reaction MoH2(EtCp)2* → MoH2(cyclo[C(CH2CH2)CHCHCHCH])(EtCp)* + H* on Mo(110) precovered with 9.1 NH per nm², simulation cell of 1.75 nm² in the surface plane by optB88-vdW//rev-vdW-DF2 (remark: the same calculation in rev-vdW-DF2 missed its lab check on clean surfaces' barriers; the layer rearranges into a higher form than its reference, and a lower one may exist; an adsorbate's ring lies on the surface, and has nearly left its metal; the layer has a lower arrangement that the search missed; the program warned about an electronic state) → activation barrier from the adsorbed reactant 1.28 eV